DFT results

| Crystal | Space group | Case | Method | Remark | Result |
|---|---|---|---|---|---|
| Rh(acac)(cod) adsorbed on Rh(111) precovered with 15.9 Zn per nm² | - | 1.57 nm² cell, acac: acetylacetonate, cod: 1,5-cyclooctadiene | rev-vdW-DF2 | - | net charge of the adsorbed species by Bader analysis -0.09 e; ΔΦ (after minus before adsorption) -0.51 eV; largest harmonic frequency of the adsorbed species 3093 cm^-1 |
| amorphous indium zinc oxide with an atomic In:Zn ratio of 1:3 | - | Zn atom (with a share of the trapped electrons; neighbours O at 1.98, 2.06 and 2.15 Å; nearest metal Zn at 2.44 Å; 1.75 Å from the defect) at an O vacancy with one H 3.7 Å away (charge -1; as H on metal; the missing O was bonded to 4 Zn; the metals nearest to the vacant site are Zn at 1.3 Å, Zn at 1.7 Å, Zn at 1.7 Å, Zn at 2.8 Å and In at 3.3 Å) | HSE06 on r2SCAN geometries | such values missed their lab check; a learned potential made the glass; it may ionize in a larger cell; metals trap two of the electrons, and in HSE06 such forms are almost never as stable as charge +1; includes a lasting rearrangement of the glass | ⁶⁷Zn quadrupole coupling C_Q (eQV_zz/h) -23.6 MHz; electric field gradient asymmetry parameter 0.36 |
| In-Ga-Zn oxide (amorphous, 1:3:2 metal atomic ratio) | - | O atom (bonded to 2 In, 1 Ga and 1 Zn; 2.84 Å from the defect) at interstitial H (charge -1; as a hydroxyl; nearest metals Zn at 2.3 Å, Zn at 2.4 Å, Ga at 2.6 Å, In at 2.6 Å and In at 3.0 Å) | LAK on r2SCAN geometries | such values missed their lab check; a learned potential made the glass; metals trap two of the electrons, and in HSE06 such forms are almost never as stable as charge +1 | C_Q (e²qQ/h) of ¹⁷O 2.76 MHz |
| fluorinated monoclinic HfO2(-111) at a coverage of 18.3 F nm⁻² | - | one impact of a neutral 25 eV Ar atom, perpendicular incidence, path missing F (1.8 Å above the top) by 1.88 Å and F (1.2 Å above the top) by 1.18 Å, slab temperature 0 K, depth origin at the host's highest atom, increasing downward | r2SCAN molecular dynamics | the total energy wasn't well conserved; one trajectory, not a mean | ΔE_pot at 37.9 fs 8.58 eV; ΔE_pot at 71.5 fs 14.84 eV; ΔE_pot at 130.7 fs 15.25 eV; ΔE_pot at 157.1 fs 14.19 eV; ΔE_pot at 184.1 fs 13.99 eV; ΔE_pot at 237.9 fs 11.31 eV |
| α-cristobalite SiO2(101) surface with 2.4 OSi(CH3)3 and 2.4 OH groups per nm² | - | Hf atom (in a molecule with no bond to the surface; bonded to 3 N and 5 C) of intact adsorbed HfCp(NMe2)3, adsorption density 0.61 nm⁻² | PBEsol ΔSCF on r2SCAN+rVV10 geometries | its lab check passed, but had no case like this; one of several forms of this termination; its calibration, in a metal, may not carry over; less sure for a transition metal in a compound | Hf 4f7/2 binding energy (referenced to the vacuum level of the adsorbate-free surface, calibrated to one measured line) 19.43 eV |
| reaction Ru(chd)(CO)3* → Ru(chd)(CO)2* + CO* on Al-terminated RuAl(100) precovered with 22.3 Ru per nm² | - | 1.61 nm² cell, chd: 1,3-cyclohexadiene | harmonic transition-state theory on rev-vdW-DF2 | this method missed its lab check on clean surfaces' barriers; the surface itself rearranges; the layer rearranges into a higher form than its reference, and a lower one may exist; an adsorbate's ring lies on the surface, and has nearly left its metal; it may split as it lands; the barrier may be too high, as the path starts above the reactants' lowest state; the search may have missed a lower arrangement of the layer; may be too fast, as any rise to the separated fragments isn't counted | log10 k_fwd (s⁻¹) at 200 °C 7.6; log10 k_fwd (s⁻¹) at 300 °C 8.6; log10 k_fwd (s⁻¹) at 400 °C 9.3 |
| uncovered, distorted (100) face of TaN in its cubic phase | - | Ti atom (bonded to 4 O, and to N of the surface) of intact adsorbed Ti(OiPr)4, adsorption density 0.65 nm⁻² | r2SCAN ΔSCF on r2SCAN+rVV10 geometries | not checked against measurements; the thin slab distorts; the surface is metastable, as it has a lower form; the slab is probably too thin, so it may be 0.4 eV off; less sure for a transition metal in a compound | core-level Ti 2p3/2 binding-energy shift (relative to Ti bonded to 4 O in gaseous Ti(OiPr)4, after adding the adsorbate-free surface's work function) -4.18 eV; initial-state part of the Ti 2p3/2 shift (relative to Ti bonded to 4 O in gaseous Ti(OiPr)4, after adding the adsorbate-free surface's work function) -0.47 eV; final-state (screening) part of the Ti 2p3/2 shift (relative to Ti bonded to 4 O in gaseous Ti(OiPr)4, after adding the adsorbate-free surface's work function) -3.71 eV |
| tetragonal CuAl2 | I4/mcm, No. 140 | random substitution of aluminum by hafnium, c = 2.9/100 per lattice site, or 4% relative to Al sites only | PBEsol | many defects may have changed form on relaxing | d_min(Hf–Hf) 3.52 Å; minimum interatomic distance r_min for Hf-Cu pairs 2.64 Å; minimum interatomic distance r_min for Hf-Al pairs 2.73 Å; d_min(Cu–Cu) 2.37 Å; minimum interatomic distance r_min for Cu-Al pairs 2.45 Å; d_min(Al–Al) 2.62 Å |
| amorphous gallium zinc oxide with an atomic Ga:Zn ratio of 5:1 | - | O atom (bonded to 3 Ga; 3.59 Å from the defect) at an O vacancy holding two H (charge +2; as one H on metal and a hydroxyl; the missing O was bonded to 3 Ga; nearest metals Ga at 1.9 Å, Ga at 2.0 Å, Ga at 2.1 Å, Zn at 3.0 Å and Ga at 3.1 Å) | HSE06 on r2SCAN geometries | such values missed their lab check; a learned potential made the glass | C_Q (e²qQ/h) of ¹⁷O 5.73 MHz |
| the gas-phase ligand exchange RuF5 + SiH(CH3)3 → RuHF4 + SiF(CH3)3 | - | - | transition-state theory with Eckart tunneling on PW6B95-D3(BJ)//ωB97X-D3(BJ) | not checked against measurements; in ωB97M-V at 300 °C it's limited by collisions, so only an upper bound; overstated, as the saddle lies below the reactants | log₁₀ of the rate coefficient in cm³ molecule⁻¹ s⁻¹ at 100 °C in the high-pressure limit -9.5; log₁₀ of the rate coefficient in cm³ molecule⁻¹ s⁻¹ at 200 °C in the high-pressure limit -9.5; log₁₀ of the rate coefficient in cm³ molecule⁻¹ s⁻¹ at 300 °C in the high-pressure limit -9.4; log₁₀ of the rate coefficient in cm³ molecule⁻¹ s⁻¹ at 400 °C in the high-pressure limit -9.4 |
| monoclinic ZrO2 | P21/c | Tc on Zr's site, net spin 2 μB at charge -1 and 1 μB at charge -2 | HISS | the spin is unsure; such values missed their lab check | vertical excitation energy from the defect level to the CBM, initial charge state -2 1.65 eV |
| tetragonal WSi2 | I4/mmm, No. 139 | He interstitial, helium pressure of 1 bar, provided no compound is formed | RPBE on rescaled r2SCAN geometries | not checked against measurements | log₁₀ c_eq (dissolved He atoms per host atom, T = 100 °C) -84.2; log₁₀ c_eq (dissolved He atoms per host atom, T = 400 °C) -49.7; log₁₀ c_eq (dissolved He atoms per host atom, T = 800 °C) -33.8 |
| InP | - | As dopant on an In site, spin magnetic moments of 1 and 0 μB in charge states +1 and 0, respectively | r²SCAN | - | configuration coordinate displacement ΔQ for the +1/0 transition 1.63 amu^½ Å; maximum displacement of any atom between the q = +1 and q = 0 geometries 0.08 Å |
| bare W(110) | - | band of the Mo-O stretch of O bonded to Mo and W (mixed with the W-O stretch of O bonded to Mo and W; one mode per cell) at the reacting site before the step MoO2Cl* → MoO2* + Cl* (earlier: MoO2Cl2 dissociates at its bond to Cl), 1.1 nm² cell | r2SCAN+rVV10 | such values missed their lab check in r2SCAN+rVV10; other bonds also changed, which the equation doesn't show | ν̃_harm 650 cm^-1 |
| antipolar orthorhombic (Pbca) ZrO2 with La on 6.25% of the cation sites and Ta on 6.25% of the cation sites | - | clamped to the polar phase's (001) plane at +2% biaxial strain, in its own lowest orientation, one quasi-random Zr28La2Ta2O64 cell | LDA | not checked against measurements | shortest edge length of the pseudo-cubic unit cell 4.935 Å; intermediate pseudocubic lattice constant 5.153 Å; maximum pseudocubic lattice parameter 5.335 Å |
| amorphous silicon oxycarbide with 9% C and no H (modelled as Si42C10O64) | - | reaction Si-O + HBr → Si-Br + H-O of one molecule with one Si-O bond, at one 1.66 Å bond picked as typical, with the attacked Si bonded to 3 O and 1 C, and the leaving O to 2 Si at an angle of 129° to the bond | PBE0-D3(BJ) on r2SCAN+rVV10 geometries | the glass is a bond-switching model; the attacked bond doesn't fully break | calculated E_g(Γ) at the transition state 6.26 eV; calculated supercell band gap at Γ in the product state 6.36 eV |